DFT results

[rev-vdW-DF2] triclinic HfSeTe3Ti (space group P1): density of states within about 0.4 eV of the Fermi energy = 0.427 states/eV per atom
[r2SCAN] trigonal Bi2La3S (space group P-3m1), Se replacing S (SeS), 1 out of 4: a-axis length = 4.548 angstrom, unit-cell parameter c = 11.11 angstrom, avg. dopant–NN distance (6 neighbors) = 3.126 angstrom, per-atom volume change ΔV/V_0 = 0.914 %
[r2SCAN] tetragonal In2La2OSc2 (space group I4/mmm), neutral In vacancy (VIn), 35-atom cell, μ_i = μ_i(pure element): ΔE_f = 3.13 eV
[r²SCAN+D3(BJ)] hexagonal As3Ga3Y10 (space group P-62m), neutral antisite Ga on the Y sublattice (GaY) (8-fold site), 32-atom cell, μ_i = μ_i(pure element): ΔE_f = 0.92 eV